r²SCAN+D3(BJ) predicts that a neutral O-site vacancy in O6 Ru1 Sr1 Te1 (P312) (27 atoms per supercell) has a M_tot per cell of 6 Bohr magnetons and a maximum local spin moment of 1.258 Bohr magnetons.